formula  symmetry  system  experiment  theory  remark  result
Ti2TaC (titanium tantalum carbide)  C2/m, #12  (11-3)-oriented surface  -  r²SCAN  -  surface energy 2.24 J/m2
CdGaSbTe  Pmn21  -  -  r²SCAN+rVV10  -  B0 48 GPa
cubic BAs  F-43m, #216  (211)-oriented surface  -  r²SCAN+rVV10  may be polar  surface energy 2.12 J/m2
intermetallic ThScSn  I4/mmm, #139  -  -  r²SCAN  -  density ρ 7.83 g/cm³; decomposition energy ΔEd (compound minus competing phases) 1 meV atom⁻¹; cohesive energy of the solid 5.01 eV per atom; N(EF) 0.76 per eV per atom
B2 CoAl  Pm-3m  -  -  r²SCAN  -  √⟨v_F²⟩ 6.75 10⁵ m/s; plasma frequency along the a axis 4.28 eV; plasma frequency along the b axis 4.28 eV; plasma frequency ωp along c 4.28 eV
Pr2WC2 (praseodymium tungsten carbide)  P4_2/mnm, #136  -  -  r²SCAN  -  ΔHf -0.25 eV per atom
inverse spinel NiFe2O4  Imma, #74  -  NiFe2O4 (spinel, Fd-3m): linear thermal expansion coefficient = 10.8 10⁻⁶/K (listed for 800 °C)  r²SCAN+U  -  average linear thermal expansivity at T = 300 K from a full QHA calculation with r2SCAN+U 6.0 ppm/°C; degree of cancellation of the positive thermal expansivity contribution by negative-γ phonon modes at T = 300 K (Hubbard-corrected r2SCAN) 3 %
NaCl-type SrO  -  -  density = 4.99 g/cm³ (rock salt, 300 K, X-ray density), cohesive energy = 5.2008 eV per atom (cubic, 0 K)  r²SCAN  -  density ρ 5.01 g/cm³; decomposition energy ΔEd (compound minus competing phases) -831 meV atom⁻¹; cohesive energy of the solid 5.28 eV per atom